DFT results

m-hafnium oxide, O_{i}–O_{i}, charge +1, spin 1/2, about C1 symmetry, nucleus: O with 3 Hf at 2.05 to 2.11 Å and 1 O at 2.25 Å, 2.25 Å from the atom with the most spin by DD-PBE0 on HSE06 geometries => isotropic ¹⁷O hyperfine coupling a -24.3 MHz, axial ¹⁷O hyperfine coupling b (A∥ = a + 2b) -19.5 MHz, quadrupole coupling eQVzz/h of ¹⁷O 1.18 MHz, net spin on the atom (in its Voronoi cell) 0.112 electrons
cubic gallium antimonide, Mg_{Ga}, defects of charge -1 at 1 × 10²⁰ cm⁻³, no scattering by free electrons or holes by PBEsol (partly with r²SCAN force constants) + T-matrix and Boltzmann transport (remark: the same calculation in r2SCAN missed its lab check on dopants that give free carriers; the defect's scattering is probably a little low; the host's gap nearly or wholly closes in this functional) => reduction of the lattice thermal conductivity at 300 K 43 %, added thermal resistivity at 300 K 25 m K/kW
gas-phase reaction cyclo[C(CH2CH3)(SiH3)CHCHCHCH] → cyclo[CH(CH2CH3)CHCHCHCH] + SiH2 by rev-vdW-DF2//PBE0-D3(BJ) (remark: the same calculation in ωB97M-V missed its lab check on main-group barriers; the saddle lies below the separated products) => activation enthalpy at 298 K (one step) 239.7 kJ/mol
rhodium in Fm-3m, #225, C_{i}, most stable position, C coordination: 6 Rh by DFT (r2SCAN) => vibrational energy ħω of C in the fixed host (lowest of three modes) 70 meV, vibrational energy ħω of C in the fixed host (middle of three modes) 70 meV, vibrational energy ħω of C in the fixed host (highest of three modes) 70 meV
HfI4 on unpassivated, bare Co(0001), molecularly adsorbed at 1.19 per nm² by r²SCAN+rVV10 => deformation energy of the surface 0.25 eV, deformation energy of the adsorbate 3.41 eV, interaction energy of the deformed adsorbate and surface -7.91 eV, nonlocal dispersion term of the adsorption energy -1.26 eV, zero-point energy change on adsorption 0.00 eV, highest harmonic wavenumber of the adsorbate 124 cm-1
gaseous SiH2MeCl⁻, doublet, anion of: chloro(methyl)silane by ωB97X-D3(BJ) (remark: the ion is at best metastable) => shortest Si-H distance (center to ligand) 1.501 Å, longest Si-H distance (center to ligand) 1.555 Å, Si-C distance 1.906 Å, Si-Cl distance 2.538 Å, C-Si-Cl angle 92 degrees, smallest C-Si-H angle 100 degrees
amorphous In-Ga-Zn oxide (In:Ga:Zn = 2:3:1), O vacancy (charge +1; the missing O was bonded to 1 In and 2 Ga; nearest metals Ga at 1.9 Å, In at 2.6 Å, Ga at 2.8 Å, In at 3.2 Å and Ga at 3.5 Å) by hybrid DFT (HSE06) (remark: not checked against measurements; a learned potential made the glass; it may ionize in a larger cell) => energy relative to the mean of the two neighbouring charge states (positive if this form is never stable) 1.01 eV
interstitial oxygen just below the Al/Ni-terminated (110) surface of NiAl, weakest-bound O at 10.0 atoms/nm² (7/cell), most stable subsurface site at depth ≤ 2.15 Å, others still adsorbed by rev-vdW-DF2 => height of O above the clean surface's top atoms -0.88 Å, distance from O to the nearest Al 1.82 Å, distance from O to the nearest Ni 2.11 Å, distance from O to the nearest other O of the layer 2.60 Å, Bader charge of O -1.44 e
bare TiN(100), Cl atom (bonded to Al, and to Ti of the surface) of intact adsorbed AlMe2Cl, coverage 0.86 per nm² by RPBE ΔSCF on r²SCAN+rVV10 geometries (remark: not checked against measurements; the hole is probably overscreened in this small cell) => core-level Cl 2p3/2 binding-energy shift (relative to Cl bonded to Al in gaseous AlMe2Cl, after adding the adsorbate-free surface's work function) -2.72 eV
bilayer of WSSe (S-W-Se from the bottom) on MoSSe (S-Mo-Se from the bottom) midway between AbA BcB and AbA CaC stacking, atomic planes listed from the bottom, A/B/C for anions, layers strained to share one in-plane unit cell by rev-vdW-DF2 (remark: not checked against measurements) => electrostatic potential step (vacuum above minus below) 1414.2 mV
α-cristobalite SiO2(101) with 4.9 single silanols per nm², etch step (*O)2HfF2 + HCl(g) → (*O)HfClF2···*OH (HCl adding across the Hf-O back bond; once the site has reacted with 1 HF; Hf in place of the reacting Si atom; the site also has a dative bond to *OH), 1.63 nm² cell by r²SCAN+rVV10 => change in the cell's outward dipole (with the products adsorbed, from the surface before the step) -0.21 e Å
an extra Ru atom in amorphous La2O3, charge +1, mean over cells' lowest sites by DFT (r2SCAN) (remark: this method missed its lab check; a learned potential made the glass) => distance from Ru to its nearest atom 2.03 Å